Selenium incorporated on the oxygen sublattice in monoclinic Ga2O3 (O site type: 3 × Ga at mean 1.91 Å, spin polarization 1 μB at q = +1 and 0 μB at q = 0) was studied in r2SCAN (remark: one charge is never the lowest (negative U); the host also self-traps holes; such barriers missed their lab check, and real ones can be far lower), where its classical barrier to hole trapping by the defect in charge state 0, from configuration-coordinate curves equals 0.00 eV and its Marcus-theory energy barrier to hole capture, initial charge 0 equals 0.00 eV. Within HSE06, a chlorine–hydrogen defect pair (Cl_{C}–H_{i}) in 4H-SiC (hexagonal C site, spin moment 0 μB in charge state 0 and 1 μB in charge state -1) (remark: a lower electronic state was found; the carrier changes its orbital on the way; depends on the cell's size; such barriers missed their lab check, and real ones can be far lower) is found to have a height of the crossing point above the initial-state minimum in the configuration coordinate diagram, electron capture at q = 0 of 0.09 eV and an electron capture barrier from Marcus theory (initial charge state 0) of 0.08 eV. A magnesium–titanium defect pair (Mg_{Si}–Ti_{Si}) in β-Si3N4 [P63/m, no. 176] (M_tot = 0 μ_B at q = 0, M_tot = 1 μ_B at q = -1, metastable state at q = -1) was studied in r2SCAN (remark: the spin is unsure; one vibration describes it poorly; the carrier changes its orbital on the way; the carrier moves to other atoms on the way, and a lower barrier may exist; such barriers missed their lab check, and real ones can be far lower), where its height of the crossing point above the initial-state minimum in the configuration coordinate diagram, electron capture at q = 0 equals 1.58 eV. Within HISS, P on Al's site in wurtzite AlN [P63mc] (net spin 1 μB at charge +1 and 0 μB at charge 0, in a metastable form at charge 0) (remark: one charge is never the lowest (negative U); one vibration describes it poorly; such barriers missed their lab check, and real ones can be far lower) is found to have a height of the crossing point above the initial-state minimum in the configuration coordinate diagram, electron capture at q = +1 of 0.00 eV, an electron capture barrier from Marcus theory (initial charge state +1) of 0.01 eV and a Marcus-theory energy barrier to hole capture, initial charge 0 of 0.28 eV. Within DD-r2SCAN, niobium incorporated on the zirconium sublattice in monoclinic ZrO2 (total magnetization (μB): 1 for q = 0, 2 for q = -1) (remark: from an extrapolated curve; such barriers missed their lab check, and real ones can be far lower) is found to have a height of the crossing point above the initial-state minimum in the configuration coordinate diagram, electron capture at q = 0 of 0.04 eV. Antimony incorporated on the aluminum sublattice in rhombohedral LaAlO3 [R-3c, no. 167] (total magnetization (μB): 1 for q = +1, 0 for q = 0) was studied in DD-r2SCAN (remark: one charge is never the lowest (negative U); such barriers missed their lab check, and real ones can be far lower), where its height of the crossing point above the initial-state minimum in the configuration coordinate diagram, electron capture at q = +1 equals 0.01 eV, its electron capture barrier from Marcus theory (initial charge state +1) equals 0.00 eV, its classical barrier to hole trapping by the defect in charge state 0, from configuration-coordinate curves equals 2.14 eV and its Marcus-theory energy barrier to hole capture, initial charge 0 equals 0.99 eV. A substitutional technetium dopant in Si (total magnetization (μB): 2 for q = +1, 1 for q = 0) was studied in r2SCAN (remark: one charge would lose its carrier to a band; from an extrapolated curve; such barriers missed their lab check, and real ones can be far lower), where its height of the crossing point above the initial-state minimum in the configuration coordinate diagram, electron capture at q = +1 equals 2.27 eV. Within r2SCAN, lanthanum incorporated on the hafnium sublattice in ordered Hf0.5Zr0.5O2 [Pc, no. 7] (total magnetization (μB): 1 for q = 0, 0 for q = -1) (remark: the same atoms are lower as another defect; the host also self-traps holes; from an extrapolated curve; such barriers missed their lab check, and real ones can be far lower) is found to have a classical barrier to hole trapping by the defect in charge state -1, from configuration-coordinate curves of 0.12 eV and a Marcus-theory energy barrier to hole capture, initial charge -1 of 0.16 eV. A beryllium–zinc defect pair (Be_{Ga}–Zn_{Ga}) in GaN (total magnetization (μB): 1 for q = -1, 0 for q = -2) was studied in HISS (remark: the pair isn't bound at some charges; such barriers missed their lab check, and real ones can be far lower), where its height of the crossing point above the initial-state minimum in the configuration coordinate diagram, electron capture at q = -1 equals 0.57 eV, its electron capture barrier from Marcus theory (initial charge state -1) equals 0.82 eV and its Marcus-theory energy barrier to hole capture, initial charge -2 equals 0.08 eV. Mo on Ga's site in zinc-blende GaAs [F-43m] (net spin 1 μB at charge 0 and 0 μB at charge -1) was studied in DD-r2SCAN (remark: the spin is unsure; such barriers missed their lab check, and real ones can be far lower), where its height of the crossing point above the initial-state minimum in the configuration coordinate diagram, electron capture at q = 0 equals 0.00 eV and its electron capture barrier from Marcus theory (initial charge state 0) equals 0.00 eV. Arsenic incorporated on the oxygen sublattice in ZnO (M_tot = 0 μ_B at q = +5, M_tot = 1 μ_B at q = +4, metastable state at q = +5) was studied in HISS (remark: it has rearranged away from the named sites; one charge is never the lowest (negative U); the same atoms are lower as another defect; an unsure charge correction; one vibration describes it poorly; such barriers missed their lab check, and real ones can be far lower), where its classical barrier to hole trapping by the defect in charge state +4, from configuration-coordinate curves equals 0.45 eV. Within HISS, Tc on Ge's site in diamond-cubic Ge [Fd-3m] (net spin 1 μB at charge 0 and 0 μB at charge -1) (remark: from an extrapolated curve; such barriers missed their lab check, and real ones can be far lower) is found to have a classical barrier to hole trapping by the defect in charge state -1, from configuration-coordinate curves of 0.32 eV. Within HSE06, cobalt incorporated on the aluminum sublattice in alpha-Al2O3 [R-3c, no. 167] (M_tot = 2 μ_B at q = 0, M_tot = 3 μ_B at q = -1, metastable state at q = 0) (remark: a lower electronic state was found; from an extrapolated curve; such barriers missed their lab check, and real ones can be far lower) is found to have a classical barrier to hole trapping by the defect in charge state -1, from configuration-coordinate curves of 0.35 eV. Palladium incorporated on the titanium sublattice in rutile TiO2 (total magnetization (μB): 2 for q = +2, 1 for q = +1) was studied in DD-r2SCAN (remark: the same atoms are lower as another defect; depends on the cell's size; the host also self-traps holes; from an extrapolated curve; such barriers missed their lab check, and real ones can be far lower), where its classical barrier to hole trapping by the defect in charge state +1, from configuration-coordinate curves equals 0.07 eV and its Marcus-theory energy barrier to hole capture, initial charge +1 equals 0.07 eV. Interstitial boron in cubic BN (total magnetization (μB): 0 for q = +3, 1 for q = +2) was studied in DD-r2SCAN (remark: one charge is never the lowest (negative U); one vibration describes it poorly; from an extrapolated curve; such barriers missed their lab check, and real ones can be far lower), where its height of the crossing point above the initial-state minimum in the configuration coordinate diagram, electron capture at q = +3 equals 0.04 eV and its electron capture barrier from Marcus theory (initial charge state +3) equals 0.05 eV. Yttrium incorporated on the indium sublattice in bixbyite In2O3 (In site type: 6 × O at mean 2.19 Å, spin polarization 1 μB at q = +1 and 0 μB at q = 0) was studied in HSE06 (remark: such barriers missed their lab check, and real ones can be far lower), where its height of the crossing point above the initial-state minimum in the configuration coordinate diagram, electron capture at q = +1 equals 0.14 eV.